DFT results

PbSb2O6-type CaSb2O6
functional: r2SCAN
D_calc: 5.23 g/cm^3
signed distance to the hull of all other phases (positive above): -78 meV per atom
energy of cohesion: 4.76 eV per atom

SrRu2O6 (space group P-31m)
functional: r2SCAN
D_calc: 5.18 g/cm^3
energy of cohesion: 5.14 eV per atom

tetragonal Ti5AlSb2 (space group I4/mcm)
functional: r2SCAN
D_calc: 5.95 g/cm^3
signed distance to the hull of all other phases (positive above): -33 meV per atom
energy of cohesion: 4.58 eV per atom
total density of states (TDOS) at EF: 0.69 per eV per atom

Fe8Al (space group R-3)
functional: r2SCAN
D_calc: 7.36 g/cm^3
signed distance to the hull of all other phases (positive above): 1 meV per atom
energy of cohesion: 4.64 eV per atom
total density of states (TDOS) at EF: 0.50 per eV per atom

K2ZrO3 (space group Pnma)
functional: r2SCAN
D_calc: 3.38 g/cm^3
signed distance to the hull of all other phases (positive above): 6 meV per atom
energy of cohesion: 5.33 eV per atom
experiment: density = 3.3 g/cm³ (single crystal, X-ray density, X-ray diffraction)

monoclinic Cs2NaVO4 (space group P21/m)
functional: r2SCAN
D_calc: 4.32 g/cm^3
signed distance to the hull of all other phases (positive above): -32 meV per atom
energy of cohesion: 4.69 eV per atom

mooihoekite (Cu9Fe9S16)
functional: r2SCAN
D_calc: 4.44 g/cm^3
signed distance to the hull of all other phases (positive above): 32 meV per atom
energy of cohesion: 4.14 eV per atom
total density of states (TDOS) at EF: 0.27 per eV per atom
experiment: density = 4.36 g/cm³ (mooihoekite, measured specific gravity)

orthorhombic PbCu2SeS2 (space group Cmc21)
functional: r2SCAN
D_calc: 5.95 g/cm^3
signed distance to the hull of all other phases (positive above): 102 meV per atom
energy of cohesion: 3.49 eV per atom
total density of states (TDOS) at EF: 0.86 per eV per atom

monoclinic NaPr2RuO6 (space group P21/c)
functional: r²SCAN+rVV10
D_calc: 6.45 g/cm^3
signed distance to the hull of all other phases (positive above): -43 meV per atom

CoTiO3 (space group R-3)
functional: r2SCAN
D_calc: 5.04 g/cm^3
signed distance to the hull of all other phases (positive above): 8 meV per atom
energy of cohesion: 6.05 eV per atom
experiment: density = 5 g/cm³

tetragonal Nb5Sb4 (space group I4/m)
functional: r2SCAN
D_calc: 8.18 g/cm^3
signed distance to the hull of all other phases (positive above): -24 meV per atom
energy of cohesion: 5.07 eV per atom
total density of states (TDOS) at EF: 0.46 per eV per atom
experiment: density = 8.17 g/cm³

tetragonal Eu2Pd3AuGa4 (space group P-4m2)
functional: r2SCAN
D_calc: 9.24 g/cm^3
signed distance to the hull of all other phases (positive above): 45 meV per atom
energy of cohesion: 3.87 eV per atom
total density of states (TDOS) at EF: 0.70 per eV per atom

BaCdS2 (space group Pnma), no spin
functional: r²SCAN+rVV10
D_calc: 4.95 g/cm^3
energy of cohesion: 4.06 eV per atom

tetragonal Ca5SeS4 (space group I4/mmm)
functional: r2SCAN
D_calc: 2.85 g/cm^3
signed distance to the hull of all other phases (positive above): 8 meV per atom
energy of cohesion: 4.90 eV per atom

monoclinic RbV5Se8 (space group C2/m)
functional: r²SCAN+rVV10
D_calc: 5.47 g/cm^3
signed distance to the hull of all other phases (positive above): -3 meV per atom
energy of cohesion: 4.44 eV per atom
total density of states (TDOS) at EF: 0.21 per eV per atom

orthorhombic Nb5Te (space group Cmmm)
functional: r2SCAN
D_calc: 8.86 g/cm^3
signed distance to the hull of all other phases (positive above): 75 meV per atom
energy of cohesion: 5.84 eV per atom
total density of states (TDOS) at EF: 0.62 per eV per atom